Calculated properties

| Compound | Case | Theory | Remark | Result |
|---|---|---|---|---|
| bilayer of α-In₂Se₃-type Al₂Te₃ (fourfold side up) on α-In₂Se₃-type Al₂Te₃ (fourfold side down) sliding from AbBcA BaCcB to AbBcA CbAaC stacking | sites lettered from the bottom, anions in capitals | rev-vdW-DF2 | not checked against measurements; sensitive to the choice of valence shells; a change to the β form may be easier than sliding | barrier height along the sliding path 22.01 meV per unit cell; activation energy per unit area for layer sliding 1.516 meV/Å² |
| R-stacked bilayer MoS₂ sliding from the AbA BcB to the AbA CaC configuration | under a vertical pressure of 4 GPa, sites lettered from the bottom, anions in capitals | rev-vdW-DF2 | not checked against measurements; this method probably binds layers somewhat too strongly | barrier height along the sliding path 39.53 meV per unit cell; activation energy per unit area for layer sliding 4.561 meV/Å² |
| bilayer of α-In₂Se₃-type Al₂Se₃, top layer fourfold side down and bottom layer fourfold side up, sliding from AcBbA BcCaB to AcBbA CaAbC stacking | sites lettered from the bottom, anions in capitals | LDA | not checked against measurements; a change to the β form may be easier than sliding | barrier height along the sliding path 12.98 meV per unit cell; activation energy per unit area for layer sliding 1.088 meV/Å² |
| bilayer of GaSe-type Ga2SSe (S-Ga-Ga-Se from the bottom) on GaSe-type Ga2SSe (Se-Ga-Ga-S from the bottom) sliding from AbbA BaaB to AbbA CbbC stacking | sites lettered from the bottom, anions in capitals | r2SCAN+rVV10 | not checked against measurements; rough, as the fitted sliding curve is poor | ΔEs per unit cell, starting from AbbA BaaB stacking 15.64 meV per unit cell; sliding barrier per area (out of AbbA BaaB stacking) 1.345 meV/Å²; Eb,slide out of AbbA CbbC stacking 14.10 meV per unit cell |